Calculated properties

Q: What does PBE+D3(BJ) give for tetragonal CuAlO2 (cuprous aluminate) in P4mm (on the lattice of CuGaO2)?
A: The density of states within about 0.2 eV of the Fermi energy is 0.333 states/eV per atom and the mean carrier speed at the Fermi energy is 4.918 10⁵ m/s.

Q: What does DFT (PBE) give for orthorhombic TiSnS4 (titanium tin sulfide) in Imma (+2% uniaxial strain along [100], other dimensions held)?
A: The energy relative to the unstrained structure is 2.190 meV/atom and the stress along the uniaxial loading direction (positive for tension) is 1.681 GPa.

Q: What does PET-OMat-S (machine-learned potential) give for tetragonal HgZnTe2 (mercury zinc telluride) in P-4m2 (+1.5% biaxial strain in the (110) plane)?
A: The lowest Γ-point phonon frequency excluding acoustic modes (imaginary reported as negative) is 31.25 cm^-1.

Task: estimate the rev-vdW-DF2 result for Ge2SbScTe5 in P3m1.
Answer: heat of formation -0.41 eV/atom

Task: estimate the PBE0@PBE result for rhombohedral CsAsF6 (cesium hexafluoroarsenate) in R-3 (on the lattice of RbAsF6).
Answer: theoretical VBM–CBM gap 9.24 eV

Q: What does PET-OMat-S (machine-learned potential) give for Y2Pt2BiSb in R3m?
A: The heat of formation is -1.11 eV/atom.

Q: What does DFT (PBEsol) give for trigonal YLuO3 (yttrium lutetium oxide) in P-3m1 (+1% biaxial strain in the (0001) plane, other dimensions held) (remark: doubtful)?
A: The energy relative to the unstrained structure is 3.038 meV/atom.

Task: estimate the DFT (PBEsol) result for tetragonal Fe-Co-Pt compound FeCoPt2 in I-4m2 (remark: doubtful: it includes the strain energy of another functional's geometry).
Answer: heat of formation -0.10 eV/atom

Q: What does DFT (r2SCAN) give for an ultrathin sheet of Bi3SbTe6 (+1% uniaxial strain along a shortest lattice vector) (remark: doubtful)?
A: The E_vac − E_VBM is 5.51 eV.

Q: What does DFT (PBE) give for GeSiO4 in Ima2?
A: The lattice constant a is 5.429 Å, the cell parameter along the b axis is 9.224 Å, the lattice constant c is 10.04 Å, the mass per unit volume is 2.176 g/cm3, the average distance from each atom to its closest neighbor is 1.660 Å and the shortest Ge nearest-neighbour distance is 1.731 Å.

Task: estimate the LAK result for tetragonal TiNiSi2 (titanium nickel silicide) in P4/mmm.
Answer: mean atomic volume 12.8 Å^3/atom

Task: estimate the DFT (r2SCAN) result for InSb in C2/m.
Answer: theoretical VBM–CBM gap 0.00 eV
When InSb (zincblende, F-43m) is measured, the band gap is 0.18 eV (298 K).